Compound & Case & Theory & Remark & Shortest non-bonded adsorbate N to surface In distance [angstrom] & Largest change in F-N bond length on adsorption [angstrom] \\
\hline
NF3 adsorbed on bare In0.5Ga0.5As(110) & coverage 0.69 per nm², intact & r²SCAN+rVV10 & the alloy is an ordered stand-in; at best metastable, as a reacted form is lower in r2SCAN+rVV10 & 2.84 & -0.010 \\